HSE predicts that a Si vacancy with added 3 H near the interface of amorphous SiO2 on amorphous InGaZnO4 (1.8 Å into the amorphous SiO2 from interface 1) (remark: one site in one model; this method missed its lab check) has a Fermi contact coupling of 17O at the atom carrying the most spin, charge state +3 of -40.7 MHz.